Calculated properties

Calculations on an O atom (bonded to 4 In; 3.45 Å from the defect) at interstitial H (charge +1; as a hydroxyl; nearest metals In at 2.5 Å, In at 2.6 Å, In at 2.7 Å, Ga at 2.8 Å and Ga at 2.8 Å) in amorphous In-Ga oxide (In:Ga = 1:1) with r2SCAN (remark: such values missed their lab check; a learned potential made the glass; includes a lasting rearrangement of the glass; the sign means little, as η is near 1) yield a quadrupole coupling C_Q of ¹⁷O of -2.78 MHz and a field-gradient asymmetry η of 0.90. With LAK on r²SCAN geometries, we obtain for an O atom (bonded to 2 Ga and 1 Zn; 3.16 Å from the defect) at interstitial H (charge +1; as a hydroxyl; nearest metals Ga at 2.4 Å, Ga at 2.4 Å, Ga at 2.5 Å, Ga at 2.9 Å and Zn at 3.1 Å) in amorphous ternary oxide containing gallium and zinc in a mole ratio of 5 to 1 (remark: such values missed their lab check; a learned potential made the glass) a quadrupole coupling C_Q of ¹⁷O of 5.12 MHz. Calculations on an O atom (bonded to 4 In; 2.90 Å from the defect) at interstitial H (charge -1; as a hydroxyl; nearest metals In at 2.6 Å, In at 2.6 Å, In at 2.7 Å, In at 2.8 Å and In at 3.1 Å) in amorphous In-Ga-Zn oxide (In:Ga:Zn = 10:1:1) with LAK on r²SCAN geometries (remark: such values missed their lab check; a learned potential made the glass; it may ionize in a larger cell; metals trap two of the electrons, and in HSE06 such forms are almost never as stable as charge +1) yield a quadrupole coupling C_Q of ¹⁷O of 2.45 MHz. Calculations on an O atom (bonded to 3 In and 1 Zn; 3.88 Å from the defect) at an O vacancy (charge +2; the missing O was bonded to 3 In; nearest metals In at 2.5 Å, In at 2.6 Å, In at 2.6 Å, In at 3.4 Å and In at 3.4 Å) in amorphous ternary oxide containing indium and zinc in a mole ratio of 5 to 1 with HSE06 on r²SCAN geometries (remark: such values missed their lab check; a learned potential made the glass) yield a quadrupole coupling C_Q of ¹⁷O of 2.69 MHz. Calculations on an O atom (bonded to 3 In and 1 Ga at 1.87 to 2.47 Å) in amorphous ternary oxide containing indium and gallium in a mole ratio of 1 to 2 (defect-free, quenched sample 5) with HSE06 on r²SCAN geometries (remark: such values missed their lab check; a learned potential made the glass) yield a quadrupole coupling C_Q of ¹⁷O of 2.47 MHz. Calculations on an O atom (bonded to 2 Ga and 1 Zn; to 3 Ga without the defect; 3.35 Å from the defect) at an O vacancy holding one H (charge +1; as H on metal; the missing O was bonded to 1 Ga and 2 Zn; nearest metals Zn at 1.6 Å, Zn at 1.9 Å, Ga at 2.8 Å, Ga at 3.2 Å and Ga at 3.4 Å) in amorphous Ga-Zn oxide (Ga:Zn = 1:1) with HSE06 on r²SCAN geometries (remark: such values missed their lab check; a learned potential made the glass; includes a lasting rearrangement of the glass) yield a quadrupole coupling C_Q of ¹⁷O of 4.72 MHz. With HSE06 on r²SCAN geometries, we obtain for an O atom (bonded to 3 Ga; 2.65 Å from the defect) at an O vacancy with one H 2.6 Å away (charge -1; as H on metal; the missing O was bonded to 4 Ga; the metals nearest to the vacant site are Ga at 1.5 Å, Ga at 1.8 Å, Ga at 2.3 Å, Ga at 2.3 Å and Ga at 3.3 Å) in amorphous Ga2O3 (remark: such values missed their lab check; a learned potential made the glass; metals trap two of the electrons) a quadrupole coupling C_Q of ¹⁷O of -4.00 MHz. With HSE06 on r²SCAN geometries, we obtain for an O atom (bonded to 2 In and 1 Zn at 1.96 to 2.14 Å) in amorphous InGaZnO_x (In/Ga/Zn molar ratio 5/1/3) (defect-free, quenched sample 6) (remark: such values missed their lab check; a learned potential made the glass) a quadrupole coupling C_Q of ¹⁷O of 4.27 MHz. Calculations on an O atom (bonded to 4 Zn; 3.58 Å from the defect) at an O vacancy holding one H (charge -1; as H on metal; the missing O was bonded to 4 Zn; nearest metals Zn at 1.7 Å, Zn at 1.8 Å, Zn at 1.9 Å, Zn at 2.1 Å and Zn at 3.2 Å) in amorphous ternary oxide containing indium and zinc in a mole ratio of 1 to 5 with HSE06 on r²SCAN geometries (remark: such values missed their lab check; a learned potential made the glass; it may ionize in a larger cell; metals trap two of the electrons, and in HSE06 such forms are almost never as stable as charge +1) yield a quadrupole coupling C_Q of ¹⁷O of -1.77 MHz. Calculations on an O atom (bonded to 1 Ga and 2 Zn; to 1 Ga and 3 Zn without the defect; 2.75 Å from the defect) at an O vacancy with one H 3.7 Å away (charge -1; as H on metal; the missing O was bonded to 1 Ga and 3 Zn; the metals nearest to the vacant site are Ga at 1.3 Å, Ga at 1.7 Å, Zn at 2.3 Å, Zn at 3.3 Å and Zn at 3.4 Å) in amorphous InGaZnO_x (In/Ga/Zn molar ratio 1/3/6) with LAK on r²SCAN geometries (remark: such values missed their lab check; a learned potential made the glass; metals trap two of the electrons, and in HSE06 such forms are almost never as stable as charge +1) yield a quadrupole coupling C_Q of ¹⁷O of 5.51 MHz. Calculations on an O atom (neighbours Zn at 1.96 Å (which has 4 O), Zn at 2.02 Å (4 O), Zn at 2.08 Å (3 O), In at 2.26 Å (6 O); 2.35 Å from the defect) at an O vacancy (charge 0; the missing O was bonded to 4 Zn; nearest metals Zn at 1.6 Å, Zn at 1.6 Å, Zn at 1.7 Å, Zn at 2.1 Å and Ga at 3.5 Å) in amorphous In-Ga-Zn oxide (In:Ga:Zn = 5:1:6) with HSE06 on r²SCAN geometries (remark: such values missed their lab check; a learned potential made the glass) yield a quadrupole coupling C_Q of ¹⁷O of -1.53 MHz and a field-gradient asymmetry η of 0.60. With r2SCAN, we obtain for an O atom (neighbours Ga at 1.89 Å (which has 4 O), Ga at 1.95 Å (5 O), Ga at 2.13 Å (5 O), In at 2.64 Å (6 O); 1.8 Å from the defect) at an O vacancy (charge +2; the missing O was bonded to 3 Ga; nearest metals Ga at 1.9 Å, Ga at 1.9 Å, Ga at 2.0 Å, Ga at 3.5 Å and Ga at 3.6 Å) in amorphous ternary oxide containing indium and gallium in a mole ratio of 1 to 5 (remark: such values missed their lab check; a learned potential made the glass; the sign means little, as η is near 1) a quadrupole coupling C_Q of ¹⁷O of 4.09 MHz and a field-gradient asymmetry η of 0.94. Calculations on an O atom (bonded to 1 In, 1 Ga and 1 Zn at 1.79 to 2.14 Å) in amorphous InGaZnO_x (In/Ga/Zn molar ratio 2/1/2) (defect-free, quenched sample 7) with HSE06 on r²SCAN geometries (remark: such values missed their lab check; a learned potential made the glass; the sign means little, as η is near 1) yield a quadrupole coupling C_Q of ¹⁷O of 4.41 MHz. Calculations on an O atom (bonded to 2 In and 2 Zn; 2.96 Å from the defect) at an O vacancy holding one H (charge -1; as H on metal; the missing O was bonded to 1 In, 1 Ga and 1 Zn; nearest metals Zn at 1.7 Å, Ga at 1.7 Å, In at 2.3 Å, In at 2.8 Å and Zn at 3.2 Å) in amorphous InGaZnO_x (In/Ga/Zn molar ratio 2/1/3) with HSE06 on r²SCAN geometries (remark: such values missed their lab check; a learned potential made the glass; it may ionize in a larger cell; metals trap two of the electrons, and in HSE06 such forms are almost never as stable as charge +1) yield a quadrupole coupling C_Q of ¹⁷O of -3.58 MHz. With r2SCAN, we obtain for an O atom (bonded to 2 In and 1 Ga at 1.81 to 2.17 Å) in amorphous InGaZnO4 (cooled at 3 K/ps) (defect-free, quenched sample 6) (remark: such values missed their lab check; a learned potential made the glass) a quadrupole coupling C_Q of ¹⁷O of 4.01 MHz and a field-gradient asymmetry η of 0.14. With r2SCAN, we obtain for an O atom (bonded to 2 In and 1 Ga; 3.11 Å from the defect) at interstitial H (charge -1; as a hydroxyl; nearest metals Ga at 2.3 Å, Ga at 2.3 Å, Zn at 2.8 Å, Zn at 3.0 Å and In at 3.0 Å) in amorphous InGaZnO_x (In/Ga/Zn molar ratio 1/2/1) (remark: such values missed their lab check; a learned potential made the glass; metals trap two of the electrons, and in HSE06 such forms are almost never as stable as charge +1; includes a lasting rearrangement of the glass) a quadrupole coupling C_Q of ¹⁷O of 3.83 MHz and a field-gradient asymmetry η of 0.30. With HSE06 on r²SCAN geometries, we obtain for an O atom (bonded to 1 In, 1 Ga and 1 Zn; 4.00 Å from the defect) at interstitial H (charge -1; as H on metal; nearest metals In at 1.8 Å, Zn at 2.0 Å, Ga at 2.7 Å, In at 2.8 Å and Zn at 2.9 Å) in amorphous InGaZnO_x (In/Ga/Zn molar ratio 3/1/2) (remark: such values missed their lab check; a learned potential made the glass; usually not the lowest form at this charge; includes a lasting rearrangement of the glass) a quadrupole coupling C_Q of ¹⁷O of 4.28 MHz. With LAK on r²SCAN geometries, we obtain for an O atom (neighbours Zn at 2.03 Å (which has 4 O), In at 2.11 Å (6 O), Ga at 2.15 Å (5 O), In at 2.31 Å (4 O), Zn at 2.45 Å (5 O); 3.26 Å from the defect) at an O vacancy holding one H (charge -1; as H on metal; the missing O was bonded to 1 In, 1 Ga and 2 Zn; nearest metals In at 2.0 Å, Zn at 2.0 Å, Zn at 2.1 Å, Ga at 2.2 Å and Zn at 3.4 Å) in amorphous InGaZnO_x (In/Ga/Zn molar ratio 1/1/2) (remark: such values missed their lab check; a learned potential made the glass; metals trap two of the electrons, and in HSE06 such forms are almost never as stable as charge +1) a quadrupole coupling C_Q of ¹⁷O of 2.81 MHz and a field-gradient asymmetry η of 0.44. Calculations on an O atom (bonded to 2 Ga and 1 Zn; 3.38 Å from the defect) at interstitial H (charge +1; as a hydroxyl; nearest metals Ga at 2.3 Å, In at 2.6 Å, In at 2.7 Å, In at 2.9 Å and In at 2.9 Å) in amorphous In-Ga-Zn oxide (In:Ga:Zn = 2:3:1) with LAK on r²SCAN geometries (remark: such values missed their lab check; a learned potential made the glass) yield a quadrupole coupling C_Q of ¹⁷O of 5.04 MHz. With r2SCAN, we obtain for an O atom (bonded to 1 In, 1 Ga and 2 Zn; 3.17 Å from the defect) at an O vacancy (charge 0; the missing O was bonded to 1 In and 3 Zn; nearest metals Zn at 1.5 Å, Zn at 1.6 Å, Zn at 1.6 Å, In at 2.4 Å and Zn at 3.6 Å) in amorphous In-Ga-Zn oxide (In:Ga:Zn = 1:1:4) (remark: such values missed their lab check; a learned potential made the glass) a quadrupole coupling C_Q of ¹⁷O of 3.73 MHz and a field-gradient asymmetry η of 0.24. With HSE06 on r²SCAN geometries, we obtain for an O atom (bonded to 1 Ga and 2 Zn; to 1 Ga and 3 Zn without the defect; 3.87 Å from the defect) at interstitial H (charge -1; as a hydroxyl; nearest metals Zn at 2.3 Å, Zn at 2.5 Å, Zn at 2.8 Å, Zn at 3.0 Å and Zn at 3.4 Å) in amorphous ternary oxide containing gallium and zinc in a mole ratio of 1 to 5 (remark: such values missed their lab check; a learned potential made the glass; metals trap two of the electrons, and in HSE06 such forms are almost never as stable as charge +1; includes a lasting rearrangement of the glass) a quadrupole coupling C_Q of ¹⁷O of 5.03 MHz. Calculations on an O atom (bonded to 2 In and 2 Zn; 3.03 Å from the defect) at interstitial H (charge -1; as H on metal; nearest metals In at 1.9 Å, Zn at 2.0 Å, In at 2.2 Å, In at 3.0 Å and In at 3.4 Å) in amorphous ternary oxide containing indium and zinc in a mole ratio of 1 to 1 with r2SCAN (remark: such values missed their lab check; a learned potential made the glass; usually not the lowest form at this charge; includes a lasting rearrangement of the glass) yield a quadrupole coupling C_Q of ¹⁷O of 2.84 MHz and a field-gradient asymmetry η of 0.20. Calculations on an O atom (bonded to 4 In; 3.79 Å from the defect) at interstitial H (charge +1; as a hydroxyl; nearest metals In at 2.6 Å, In at 2.6 Å, In at 2.6 Å, In at 2.7 Å and Zn at 2.8 Å) in amorphous ternary oxide containing indium and zinc in a mole ratio of 2 to 1 with HSE06 on r²SCAN geometries (remark: such values missed their lab check; a learned potential made the glass; includes a lasting rearrangement of the glass) yield a quadrupole coupling C_Q of ¹⁷O of -3.29 MHz. With r2SCAN, we obtain for an O atom (bonded to 3 In and 1 Ga; 2.76 Å from the defect) at an O vacancy holding one H (charge +1; as H on metal; the missing O was bonded to 3 In; nearest metals In at 2.0 Å, In at 2.1 Å, In at 2.3 Å, Zn at 2.8 Å and Ga at 3.3 Å) in amorphous InGaZnO_x (In/Ga/Zn molar ratio 3/1/1) (remark: such values missed their lab check; a learned potential made the glass; includes a lasting rearrangement of the glass) a quadrupole coupling C_Q of ¹⁷O of 2.94 MHz and a field-gradient asymmetry η of 0.66. Calculations on an O atom (bonded to 2 Ga and 1 Zn; 3.81 Å from the defect) (the higher in coupling of 2 such) at an O vacancy with one H 3.8 Å away (charge -1; as H on metal; the missing O was bonded to 3 Ga; the metals nearest to the vacant site are Ga at 1.4 Å, In at 2.1 Å, Zn at 2.4 Å, Ga at 3.3 Å and Ga at 3.4 Å) in amorphous InGaZnO_x (In/Ga/Zn molar ratio 1/3/2) with r2SCAN (remark: such values missed their lab check; a learned potential made the glass; metals trap two of the electrons, and in HSE06 such forms are almost never as stable as charge +1) yield a quadrupole coupling C_Q of ¹⁷O of 5.50 MHz and a field-gradient asymmetry η of 0.04. Calculations on an O atom (bonded to 2 Ga and 1 Zn; 2.99 Å from the defect) at an O vacancy with one H 2.9 Å away (charge -1; as H on metal; the missing O was bonded to 1 In, 1 Ga and 2 Zn; the metals nearest to the vacant site are Ga at 1.7 Å, In at 1.9 Å, Zn at 2.2 Å, Zn at 2.3 Å and In at 3.6 Å) in amorphous InGaZnO_x (In/Ga/Zn molar ratio 3/2/1) with LAK on r²SCAN geometries (remark: such values missed their lab check; a learned potential made the glass; it may ionize in a larger cell; metals trap two of the electrons, and in HSE06 such forms are almost never as stable as charge +1) yield a quadrupole coupling C_Q of ¹⁷O of 5.81 MHz. With r2SCAN, we obtain for an O atom (bonded to 1 In and 2 Ga; 3.59 Å from the defect) at an O vacancy (charge +2; the missing O was bonded to 2 In and 1 Ga; nearest metals Ga at 2.0 Å, In at 2.3 Å, In at 2.6 Å, Ga at 2.9 Å and Ga at 3.7 Å) in amorphous ternary oxide containing indium and gallium in a mole ratio of 2 to 1 (remark: such values missed their lab check; a learned potential made the glass; the sign means little, as η is near 1) a quadrupole coupling C_Q of ¹⁷O of -3.84 MHz and a field-gradient asymmetry η of 0.97. Calculations on an O atom (bonded to 1 In and 3 Zn; 3.02 Å from the defect) at an O vacancy holding two H (charge +2; as one H on metal and a hydroxyl; the missing O was bonded to 2 In and 2 Zn; nearest metals Zn at 1.9 Å, In at 2.4 Å, Zn at 2.7 Å, In at 2.7 Å and Zn at 3.1 Å) in amorphous ternary oxide containing indium and zinc in a mole ratio of 1 to 2 with LAK on r²SCAN geometries (remark: such values missed their lab check; a learned potential made the glass) yield a quadrupole coupling C_Q of ¹⁷O of 2.17 MHz. With HSE06 on r²SCAN geometries, we obtain for an O atom (bonded to 3 In; 3.13 Å from the defect) at interstitial H (charge -1; as H on metal; nearest metals Ga at 1.6 Å, In at 2.8 Å, In at 3.1 Å, In at 3.3 Å and Ga at 3.3 Å) in amorphous In-Ga-Zn oxide (In:Ga:Zn = 4:1:1) (remark: such values missed their lab check; a learned potential made the glass; usually not the lowest form at this charge; the sign means little, as η is near 1) a quadrupole coupling C_Q of ¹⁷O of 5.52 MHz. With LAK on r²SCAN geometries, we obtain for an O atom (bonded to 1 In and 2 Ga; 3.07 Å from the defect) at interstitial H (charge -1; as H on metal; nearest metals In at 1.8 Å, In at 3.0 Å, Ga at 3.1 Å, Ga at 3.2 Å and Ga at 3.2 Å) in amorphous InGaZnO_x (In/Ga/Zn molar ratio 1/4/1) (remark: such values missed their lab check; a learned potential made the glass; usually not the lowest form at this charge; includes a lasting rearrangement of the glass) a quadrupole coupling C_Q of ¹⁷O of 4.81 MHz. With HSE06 on r²SCAN geometries, we obtain for an O atom (bonded to 1 Ga and 2 Zn; 3.45 Å from the defect) at an O vacancy (charge 0; the missing O was bonded to 2 Ga and 1 Zn; nearest metals Ga at 1.5 Å, Ga at 1.7 Å, Zn at 2.6 Å, Zn at 3.2 Å and Ga at 3.6 Å) in amorphous ternary oxide containing gallium and zinc in a mole ratio of 2 to 1 (remark: such values missed their lab check; a learned potential made the glass) a quadrupole coupling C_Q of ¹⁷O of 5.12 MHz.